amorphous SiO2 with 4.1 F atoms/nm², C atom (bonded to 2 H, C and P) of intact adsorbed BuPO3H2, θ = 0.69 nm⁻²; PBEsol ΔSCF on r2SCAN+rVV10 geometries (remark: not checked against measurements; one small patch, and a learned potential made the glass; the surface is metastable, as it has a lower form); core-level C 1s binding-energy shift (relative to C bonded to 2 H, C and P in gaseous BuPO3H2) 0.83 eV
diamond(111)-H, every outermost C atom singly capped by H, C atom (in C6H18HfN3; bonded to 3 H and N; one of 6 alike) of the adsorbed product of the step C-H* + Hf(NMe2)4 → C-Hf(NMe2)3* + HNMe2, θ = 1.14 nm⁻²; HSE06 ΔSCF on r2SCAN+rVV10 geometries (remark: not checked against measurements; the product may have lower forms); core-level C 1s binding-energy shift (relative to C bonded to 3 H and N in gaseous Hf(NMe2)4, a mean over 8 such atoms) -0.61 eV